## Ni2AgZn in P4/mmm, at 6 GPa
LDA (VWN) results
calculated band gap: 0.0 eV